Relaxed structures from a DFT study of these cases:
- the reaction YCl3* + N2H4(g) → YCl3(N2H4)* at a top Y atom (originally bonded to 5 O) on bare bixbyite Y2O3(111)
- the reaction YCl3(N2H4)* + 3 H* (on O) → Y vacancy holding 3 H + YCl3(N2H4)(g) at a top Y atom (originally bonded to 5 O) on bare bixbyite Y2O3(111)
- the reaction Y* + 3 HCl(g) + N2H4(g) → Y vacancy holding 3 H + YCl3(N2H4)(g) at a top Y atom (originally bonded to 5 O) on bare bixbyite Y2O3(111)
- the etch reaction 1/2 Y2O3(s) + 3 HCl(g) + N2H4(g) → YCl3(N2H4)(g) + 1.5 H2O(g) of bulk Y2O3 (Ia-3)
- a top Y atom (originally bonded to 5 O) carrying 3 Cl (the surface has 3 H on its O atoms) on bare bixbyite Y2O3(111)
- a top Y atom (originally bonded to 5 O) carrying 3 Cl and 1 N2H4 (the surface has 3 H on its O atoms) on bare bixbyite Y2O3(111)

They can include metastable forms and reference structures, such as a clean host or a free molecule. Learned potentials proposed many of the starting structures, and made any amorphous part.

A slab (3 Cl, 7 H, 2 N, 72 O and 48 Y atoms), relaxed in r2SCAN+rVV10 with the first 40 atoms held:
132
Lattice="14.9658 0 0 -7.4829 12.9608 0 0 0 27.5" pbc="T T F"
O -0.028 6.558 6
O -1.793 9.699 6
O 1.81 9.658 6
O 3.585 6.307 6.317
O -3.818 6.697 6.316
O 0.222 12.912 6.317
O 9.199 3.11 6.449
O 7.665 6.412 6.45
O 10.955 0.029 6.457
O 5.573 3.434 6.451
O 2.027 3.454 6.459
O 9.457 9.473 6.458
Y -0.003 8.639 6.75
Y 7.278 2.026 6.811
Y 9.565 5.29 6.811
Y 5.596 5.64 6.811
Y -1.866 5.791 6.893
Y 3.394 8.45 6.894
Y -1.538 11.675 6.894
Y 11.103 2.109 7.04
Y 3.754 2.286 7.041
Y 1.62 5.534 7.039
Y 7.582 8.562 7.041
Y -3.504 8.785 7.039
Y 1.873 11.597 7.039
Y 0.318 2.337 7.259
Y -5.621 11.512 7.259
Y 5.294 12.068 7.259
O 1.976 0.774 7.368
O 13.301 1.325 7.368
O 7.161 10.857 7.368
O 5.379 0.816 7.641
O 11.563 4.25 7.64
O 5.496 7.889 7.642
O -0.355 4.382 7.806
O 3.86 10.463 7.805
O -3.515 11.071 7.805
O -1.696 7.598 8.076
O 1.743 7.694 8.076
O -0.058 10.624 8.076
O 7.578 2.29 9.003
O 5.704 5.28 8.962
O 9.224 5.393 9.02
O 10.983 1.937 9.247
O 3.608 2.481 9.197
O 7.835 8.546 9.217
O 1.978 5.136 9.328
O -4.067 8.636 9.367
O -5.811 11.663 9.423
O 2.051 12.147 9.374
O 0.251 2.08 9.455
O 5.529 12.145 9.451
Y 2.14 0.876 9.798
Y 5.857 7.426 9.788
Y 7.205 10.651 9.836
Y 5.606 1.33 9.853
Y 13.08 1.37 9.916
Y 11.01 4.197 9.88
Y 0.007 4.306 9.98
Y -3.743 10.796 9.99
Y 3.726 10.772 9.988
Y 7.472 4.305 10.064
Y 3.928 4.492 10.161
Y 1.81 7.29 10.182
Y -2.112 7.773 10.171
Y 0.27 10.909 10.234
Y 9.1 1.172 10.26
Y 9.39 7.265 10.286
O -0.265 6.483 10.553
O 5.484 9.426 10.643
O 1.992 9.481 10.644
O -1.746 9.958 10.581
O 4.032 -0.001 10.679
O 12.955 3.48 10.73
O 3.916 6.755 10.746
O 7.184 0.026 10.831
O 11.357 6.235 10.925
O 5.674 3.297 10.981
O 7.384 6.346 11.106
O 9.266 3.43 11.245
O 1.652 1.011 11.937
O 7.555 10.935 11.997
O 13.048 0.921 12.141
O -4.079 10.533 12.14
O 0.33 4.195 12.225
O 3.816 11.116 12.157
O 3.309 4.363 12.312
O 9.571 0.788 12.423
O 9.456 7.589 12.536
O -1.721 7.896 12.51
O 0.199 10.662 12.589
Y -0.256 6.276 12.721
O 1.611 7.385 12.702
Y -1.984 10.072 12.837
H 9.799 5.314 12.934
Y 3.703 6.542 12.911
Y 2.197 9.656 12.922
Y 5.645 9.889 12.856
O 7.045 2.075 13.05
Y -1.493 3.096 12.955
Y -3.986 12.818 12.962
Y 1.887 2.824 13.12
Y -0.097 12.842 13.132
Y 5.324 3.39 13.16
Y -3.502 6.945 13.172
Y -7.432 12.951 13.184
H 11.255 4.59 13.296
Y 7.435 6.694 13.287
Y 9.15 9.873 13.313
Y 9.009 2.67 13.403
O 5.577 5.623 13.383
Y 3.84 12.846 13.367
O -2.048 5.208 13.531
O 4.062 8.576 13.465
N 10.276 4.728 13.631
O -2.041 12.099 13.591
O 3.791 1.94 13.69
O 7.239 8.714 13.801
O 0.06 2.039 14.017
O -5.71 11.918 14.045
O 5.767 11.803 14.263
O -3.662 8.958 14.361
O 2.534 11.313 14.464
Cl 11.542 2.261 14.808
N 10.494 5.484 14.862
Cl 7.665 4.507 15.101
H 5.808 11.589 15.2
H 2.052 11.652 15.225
H 11.281 5.007 15.299
H -3.558 9.045 15.312
H 9.665 5.318 15.437
Cl 8.483 0.814 15.495

A slab (3 Cl, 7 H, 2 N, 72 O and 48 Y atoms), relaxed in r2SCAN+rVV10 with the first 40 atoms held:
132
Lattice="14.9658 0 0 -7.4829 12.9608 0 0 0 27.5" pbc="T T F"
O -0.028 6.558 6
O -1.793 9.699 6
O 1.81 9.658 6
O 3.585 6.307 6.317
O -3.818 6.697 6.316
O 0.222 12.912 6.317
O 9.199 3.11 6.449
O 7.665 6.412 6.45
O 10.955 0.029 6.457
O 5.573 3.434 6.451
O 2.027 3.454 6.459
O 9.457 9.473 6.458
Y -0.003 8.639 6.75
Y 7.278 2.026 6.811
Y 9.565 5.29 6.811
Y 5.596 5.64 6.811
Y -1.866 5.791 6.893
Y 3.394 8.45 6.894
Y -1.538 11.675 6.894
Y 11.103 2.109 7.04
Y 3.754 2.286 7.041
Y 1.62 5.534 7.039
Y 7.582 8.562 7.041
Y -3.504 8.785 7.039
Y 1.873 11.597 7.039
Y 0.318 2.337 7.259
Y -5.621 11.512 7.259
Y 5.294 12.068 7.259
O 1.976 0.774 7.368
O 13.301 1.325 7.368
O 7.161 10.857 7.368
O 5.379 0.816 7.641
O 11.563 4.25 7.64
O 5.496 7.889 7.642
O -0.355 4.382 7.806
O 3.86 10.463 7.805
O -3.515 11.071 7.805
O -1.696 7.598 8.076
O 1.743 7.694 8.076
O -0.058 10.624 8.076
O 7.579 2.281 9.007
O 5.697 5.281 8.967
O 9.224 5.395 9.015
O 10.98 1.946 9.246
O 3.62 2.474 9.205
O 7.834 8.548 9.216
O 1.989 5.132 9.329
O -4.07 8.636 9.368
O -5.805 11.664 9.423
O 2.044 12.147 9.368
O 0.261 2.082 9.453
O 5.524 12.151 9.455
Y 2.138 0.88 9.794
Y 5.851 7.44 9.797
Y 5.624 1.323 9.866
Y 13.082 1.382 9.91
Y 11.011 4.201 9.877
Y 7.198 10.649 9.854
Y 0.013 4.302 9.979
Y -3.755 10.786 9.984
Y 3.728 10.767 9.997
Y 7.471 4.312 10.055
Y 3.932 4.487 10.181
Y 1.813 7.282 10.184
Y -2.114 7.762 10.163
Y 0.264 10.904 10.216
Y 9.111 1.174 10.26
Y 9.383 7.266 10.281
O -0.268 6.479 10.552
O 1.966 9.472 10.638
O -1.76 9.947 10.578
O -2.004 3.508 10.709
O 5.477 9.439 10.652
O -3.438 12.948 10.683
O 3.916 6.751 10.762
O 7.209 0.009 10.872
O 11.357 6.239 10.925
O 5.689 3.286 10.992
O 7.39 6.35 11.095
O 9.256 3.447 11.248
O 1.671 0.998 11.942
O 7.615 10.897 11.99
O 13.042 0.99 12.106
O 0.339 4.19 12.226
O -4.024 10.581 12.174
O 3.729 11.097 12.152
O 3.317 4.344 12.34
O 9.588 0.819 12.425
O 9.467 7.607 12.527
O -1.718 7.912 12.509
O 0.129 10.637 12.559
Y -0.252 6.264 12.715
O 1.608 7.372 12.685
Y -1.975 10.028 12.821
H 9.79 5.333 12.926
Y 3.713 6.549 12.928
Y 2.183 9.647 12.902
Y 5.645 9.942 12.937
Y -4.072 12.827 12.901
Y -1.497 3.094 12.951
O 7.05 1.995 13.067
Y 1.881 2.807 13.135
Y 5.346 3.357 13.167
Y -3.501 6.941 13.167
Y 0.193 12.786 13.159
H 11.236 4.593 13.3
Y 7.436 6.696 13.278
Y 9.138 9.87 13.315
Y 7.449 12.901 13.274
Y 9.001 2.688 13.401
O 5.586 5.609 13.356
Y 3.961 12.821 13.38
O -2.054 5.22 13.525
O 4.017 8.593 13.511
N 10.259 4.747 13.63
O 3.806 1.89 13.701
O 7.254 8.701 13.808
O -1.991 12.113 13.877
O 0.048 2.044 14.022
O -5.687 11.92 14.046
O 5.731 11.813 14.057
O 2.158 11.523 14.285
O -3.619 8.957 14.361
Cl 11.498 2.275 14.795
H -2.055 12.502 14.758
N 10.475 5.503 14.861
Cl 7.645 4.507 15.089
H 1.946 11.739 15.2
H 11.252 5.015 15.306
H -3.541 9.001 15.318
H 9.641 5.344 15.43
Cl 8.326 0.92 15.603

A slab (3 Cl, 7 H, 2 N, 72 O and 48 Y atoms), relaxed in r2SCAN+rVV10 with the first 40 atoms held:
132
Lattice="14.9658 0 0 -7.4829 12.9608 0 0 0 27.5" pbc="T T F"
O -0.028 6.558 6
O -1.793 9.699 6
O 1.81 9.658 6
O 3.585 6.307 6.317
O -3.818 6.697 6.316
O 0.222 12.912 6.317
O 9.199 3.11 6.449
O 7.665 6.412 6.45
O 10.955 0.029 6.457
O 5.573 3.434 6.451
O 2.027 3.454 6.459
O 9.457 9.473 6.458
Y -0.003 8.639 6.75
Y 7.278 2.026 6.811
Y 9.565 5.29 6.811
Y 5.596 5.64 6.811
Y -1.866 5.791 6.893
Y 3.394 8.45 6.894
Y -1.538 11.675 6.894
Y 11.103 2.109 7.04
Y 3.754 2.286 7.041
Y 1.62 5.534 7.039
Y 7.582 8.562 7.041
Y -3.504 8.785 7.039
Y 1.873 11.597 7.039
Y 0.318 2.337 7.259
Y -5.621 11.512 7.259
Y 5.294 12.068 7.259
O 1.976 0.774 7.368
O 13.301 1.325 7.368
O 7.161 10.857 7.368
O 5.379 0.816 7.641
O 11.563 4.25 7.64
O 5.496 7.889 7.642
O -0.355 4.382 7.806
O 3.86 10.463 7.805
O -3.515 11.071 7.805
O -1.696 7.598 8.076
O 1.743 7.694 8.076
O -0.058 10.624 8.076
O 7.581 2.281 9.012
O 5.694 5.268 8.97
O 9.22 5.384 9.023
O 3.639 2.478 9.213
O 7.83 8.546 9.218
O 10.973 1.955 9.252
O 1.996 5.128 9.326
O -4.078 8.631 9.363
O -5.812 11.671 9.42
O 2.042 12.148 9.368
O 0.26 2.085 9.453
O 5.525 12.153 9.452
Y 2.141 0.874 9.822
Y 5.849 7.449 9.796
Y 5.617 1.307 9.866
Y 13.083 1.383 9.906
Y 11.014 4.204 9.872
Y 7.202 10.654 9.858
Y 0.01 4.304 9.977
Y 7.469 4.315 10.049
Y -3.76 10.794 9.992
Y 3.73 10.766 9.992
Y 3.929 4.492 10.162
Y 1.805 7.285 10.177
Y -2.119 7.773 10.167
Y 0.26 10.902 10.219
Y 9.109 1.158 10.269
Y 9.383 7.269 10.289
O -0.27 6.48 10.542
O 1.98 9.469 10.613
O -1.763 9.959 10.555
O -2.009 3.513 10.701
O 5.478 9.441 10.655
O -3.436 12.954 10.683
O 3.914 6.757 10.75
O 7.223 0.036 10.913
O 11.345 6.233 10.922
O 5.728 3.267 11.059
O 7.369 6.346 11.101
O 9.211 3.431 11.301
O 1.676 1.008 11.952
O 7.605 10.913 11.994
O 13.016 1 12.1
O -4.072 10.549 12.147
O 3.725 11.108 12.145
O 0.33 4.195 12.221
O 3.304 4.374 12.32
O 9.553 0.835 12.45
O 9.453 7.587 12.534
O -1.729 7.896 12.495
O 0.17 10.562 12.522
Y -0.266 6.275 12.709
O 1.601 7.38 12.675
Y -2.008 10.073 12.825
Y -1.499 3.094 12.941
Y 3.691 6.594 12.916
Y 2.188 9.642 12.886
Y 5.654 9.959 12.938
H 9.812 5.315 12.957
Y -3.949 12.83 12.989
Y 1.854 2.801 13.13
Y 5.218 3.488 13.162
Y -3.508 6.961 13.174
Y 0.121 12.63 13.207
H 11.312 4.641 13.319
Y 7.43 6.72 13.278
Y 9.149 9.892 13.326
Y 7.482 12.898 13.277
O 6.936 1.983 13.375
Y 9.102 2.684 13.413
O 5.547 5.665 13.421
Y 3.963 12.82 13.372
O -2.058 5.213 13.523
O 4.025 8.61 13.514
N 10.314 4.739 13.644
O -1.949 12.101 13.591
O 3.784 1.973 13.734
O 7.252 8.716 13.81
O 0.032 2.046 14.023
O 5.731 11.829 14.056
O -5.665 11.928 14.058
H 6.854 1.822 14.337
O 2.13 11.504 14.291
O -3.647 8.96 14.363
Cl 11.504 2.267 14.803
N 10.509 5.493 14.881
Cl 7.674 4.505 15.046
H 1.976 11.673 15.226
H 11.298 5.024 15.324
H -3.549 9.057 15.314
H 9.679 5.324 15.45
Cl 8.398 0.963 15.633

A slab (3 Cl, 7 H, 2 N, 72 O and 48 Y atoms), relaxed in r2SCAN+rVV10 with the first 40 atoms held:
132
Lattice="14.9658 0 0 -7.4829 12.9608 0 0 0 27.5" pbc="T T F"
O -0.028 6.558 6
O -1.793 9.699 6
O 1.81 9.658 6
O 3.585 6.307 6.317
O -3.818 6.697 6.316
O 0.222 12.912 6.317
O 9.199 3.11 6.449
O 7.665 6.412 6.45
O 10.955 0.029 6.457
O 5.573 3.434 6.451
O 2.027 3.454 6.459
O 9.457 9.473 6.458
Y -0.003 8.639 6.75
Y 7.278 2.026 6.811
Y 9.565 5.29 6.811
Y 5.596 5.64 6.811
Y -1.866 5.791 6.893
Y 3.394 8.45 6.894
Y -1.538 11.675 6.894
Y 11.103 2.109 7.04
Y 3.754 2.286 7.041
Y 1.62 5.534 7.039
Y 7.582 8.562 7.041
Y -3.504 8.785 7.039
Y 1.873 11.597 7.039
Y 0.318 2.337 7.259
Y -5.621 11.512 7.259
Y 5.294 12.068 7.259
O 1.976 0.774 7.368
O 13.301 1.325 7.368
O 7.161 10.857 7.368
O 5.379 0.816 7.641
O 11.563 4.25 7.64
O 5.496 7.889 7.642
O -0.355 4.382 7.806
O 3.86 10.463 7.805
O -3.515 11.071 7.805
O -1.696 7.598 8.076
O 1.743 7.694 8.076
O -0.058 10.624 8.076
O 7.581 2.281 9.012
O 5.694 5.268 8.97
O 9.22 5.384 9.023
O 3.639 2.478 9.213
O 7.83 8.546 9.218
O 10.973 1.955 9.252
O 1.996 5.128 9.326
O -4.078 8.631 9.364
O -5.812 11.671 9.42
O 2.041 12.148 9.368
O 0.26 2.085 9.453
O 5.525 12.153 9.452
Y 2.141 0.874 9.822
Y 5.849 7.449 9.797
Y 5.617 1.307 9.866
Y 13.083 1.383 9.906
Y 11.014 4.204 9.872
Y 7.202 10.654 9.858
Y 0.01 4.304 9.977
Y 7.469 4.315 10.049
Y -3.76 10.794 9.992
Y 3.731 10.766 9.992
Y 3.929 4.492 10.162
Y 1.805 7.285 10.177
Y -2.12 7.773 10.167
Y 0.26 10.902 10.219
Y 9.109 1.158 10.269
Y 9.383 7.269 10.289
O -0.269 6.48 10.542
O 1.98 9.469 10.613
O -1.763 9.959 10.555
O -2.009 3.513 10.701
O 5.478 9.441 10.655
O -3.436 12.954 10.683
O 3.914 6.757 10.75
O 7.223 0.036 10.913
O 11.346 6.233 10.922
O 5.727 3.267 11.058
O 7.369 6.346 11.101
O 9.21 3.431 11.301
O 1.676 1.007 11.952
O 7.605 10.913 11.993
O 13.015 1 12.1
O -4.072 10.549 12.147
O 3.725 11.108 12.145
O 0.33 4.195 12.221
O 3.304 4.374 12.32
O 9.553 0.835 12.45
O 9.453 7.586 12.535
O -1.729 7.896 12.495
O 0.17 10.562 12.522
Y -0.265 6.275 12.709
O 1.601 7.381 12.675
Y -2.008 10.073 12.825
Y -1.499 3.094 12.941
Y 3.691 6.594 12.916
Y 2.188 9.642 12.886
Y 5.654 9.959 12.938
H 9.811 5.317 12.957
Y -3.949 12.83 12.989
Y 1.853 2.801 13.129
Y 5.218 3.488 13.162
Y -3.507 6.961 13.174
Y 0.121 12.63 13.207
H 11.31 4.64 13.317
Y 7.429 6.72 13.278
Y 9.15 9.892 13.327
Y 7.482 12.898 13.277
O 6.936 1.983 13.375
Y 9.102 2.685 13.413
O 5.546 5.665 13.421
Y 3.963 12.82 13.372
O -2.058 5.214 13.522
O 4.025 8.61 13.514
N 10.313 4.74 13.643
O -1.949 12.101 13.592
O 3.784 1.973 13.734
O 7.252 8.716 13.81
O 0.032 2.046 14.023
O 5.731 11.83 14.056
O -5.665 11.927 14.059
H 6.854 1.822 14.337
O 2.13 11.504 14.291
O -3.646 8.96 14.363
Cl 11.504 2.268 14.803
N 10.509 5.492 14.881
Cl 7.674 4.505 15.046
H 1.976 11.673 15.226
H 11.298 5.022 15.323
H -3.548 9.058 15.314
H 9.679 5.323 15.45
Cl 8.399 0.963 15.633

A slab (3 Cl, 7 H, 2 N, 72 O and 48 Y atoms), relaxed in r2SCAN+rVV10 with the first 40 atoms held:
132
Lattice="14.9658 0 0 -7.4829 12.9608 0 0 0 27.5" pbc="T T F"
O -0.028 6.558 6
O -1.793 9.699 6
O 1.81 9.658 6
O 3.585 6.307 6.317
O -3.818 6.697 6.316
O 0.222 12.912 6.317
O 9.199 3.11 6.449
O 7.665 6.412 6.45
O 10.955 0.029 6.457
O 5.573 3.434 6.451
O 2.027 3.454 6.459
O 9.457 9.473 6.458
Y -0.003 8.639 6.75
Y 7.278 2.026 6.811
Y 9.565 5.29 6.811
Y 5.596 5.64 6.811
Y -1.866 5.791 6.893
Y 3.394 8.45 6.894
Y -1.538 11.675 6.894
Y 11.103 2.109 7.04
Y 3.754 2.286 7.041
Y 1.62 5.534 7.039
Y 7.582 8.562 7.041
Y -3.504 8.785 7.039
Y 1.873 11.597 7.039
Y 0.318 2.337 7.259
Y -5.621 11.512 7.259
Y 5.294 12.068 7.259
O 1.976 0.774 7.368
O 13.301 1.325 7.368
O 7.161 10.857 7.368
O 5.379 0.816 7.641
O 11.563 4.25 7.64
O 5.496 7.889 7.642
O -0.355 4.382 7.806
O 3.86 10.463 7.805
O -3.515 11.071 7.805
O -1.696 7.598 8.076
O 1.743 7.694 8.076
O -0.058 10.624 8.076
O 7.59 2.273 9.008
O 5.68 5.279 8.962
O 9.205 5.364 8.993
O 10.968 1.936 9.249
O 3.614 2.474 9.204
O 7.825 8.565 9.204
O 1.996 5.13 9.342
O -4.064 8.642 9.343
O -5.805 11.665 9.421
O 2.049 12.135 9.386
O 0.259 2.093 9.457
O 5.536 12.154 9.457
Y 2.133 0.878 9.797
Y 5.841 7.452 9.786
Y 5.634 1.32 9.853
Y 13.075 1.393 9.896
Y 10.986 4.182 9.871
Y 7.207 10.66 9.858
Y 0 4.323 9.982
Y 7.453 4.299 10.044
Y -3.752 10.789 9.985
Y 3.732 10.771 10.005
Y 3.94 4.474 10.188
Y 1.844 7.266 10.202
Y 9.383 7.269 10.191
Y -2.117 7.76 10.172
Y 0.264 10.879 10.236
Y 9.102 1.147 10.292
O -0.248 6.509 10.565
O 1.999 9.451 10.638
O -1.776 9.939 10.589
O 4.049 0.003 10.668
O -2.018 3.514 10.701
O 5.5 9.45 10.675
O 3.961 6.73 10.81
O 11.337 6.203 10.873
O -0.279 12.954 10.855
O 5.689 3.274 10.991
O 7.365 6.353 11.047
O 9.231 3.471 11.273
O 1.651 0.96 11.943
O 7.649 10.945 12.018
O 13.025 0.991 12.095
O 0.312 4.214 12.224
O -4.089 10.624 12.171
O 3.735 11.102 12.163
O 9.466 7.733 12.346
O 3.349 4.354 12.374
O 9.553 0.853 12.462
O -1.822 7.839 12.501
O 0.158 10.559 12.557
Y -0.259 6.301 12.739
O 1.679 7.32 12.719
Y -2.013 10.024 12.841
Y -1.569 3.163 12.948
Y 2.199 9.621 12.909
Y -3.908 12.837 12.88
Y 3.806 6.525 12.976
Y 5.653 9.963 12.952
O 7.044 1.999 13.091
Y 1.833 2.798 13.098
Y -3.578 6.718 13.077
Y 14.819 0.01 13.15
Y 5.283 3.314 13.21
Y 7.54 6.713 13.177
Y 9.161 9.76 13.242
Y 0.033 12.748 13.179
Y 8.955 2.746 13.378
Y 3.884 12.822 13.415
O -2.052 5.235 13.537
O 4.073 8.575 13.521
O 5.741 5.525 13.592
O -2.002 12.084 13.591
O 3.717 1.888 13.725
O 7.278 8.69 13.782
O 0.003 2.048 13.996
O 5.721 11.852 14.06
O -5.691 11.935 14.236
O -3.777 8.817 14.319
O 2.221 11.441 14.331
Cl 9.492 5.37 14.562
Cl 11.4 2.377 14.715
H 1.938 11.661 15.224
H -5.622 12.13 15.175
H -3.656 8.814 15.272
H 6.304 1.991 15.544
N 7.287 3.697 15.502
H 7.04 4.68 15.459
N 6.045 2.978 15.594
Cl 8.378 0.81 15.657
H 7.871 3.532 16.319
H 5.595 3.131 16.493

A molecule (3 Cl, 4 H, 2 N and 1 Y atoms), relaxed in r2SCAN+rVV10:
10
pbc="F F F"
Y -0.997 -1.357 -0.086
Cl -1.452 -1.597 -2.49
Cl -2.358 0.127 1.369
Cl 0.389 -3.081 0.997
N 0.821 0.235 -0.004
N 0.292 1.551 -0.256
H 1.482 0.029 -0.749
H 1.332 0.165 0.876
H -0.497 1.675 0.373
H 0.989 2.253 -0.03
